vacant O site near the boundary between non-crystalline HfO2 and non-crystalline Al2O3, 0.1 Å from interface 1 in a-Al2O3, coordinated by 1 Al and 2 Hf by HISS (remark: one site in one model; the glass itself may hold the carrier; the defect moves or rebonds away from this site; a lower structure may be missing; the same calculation in HSE06 missed its lab check) -> E(+2/-1) − E_V, with E_V of amorphous HfO2 5.55 eV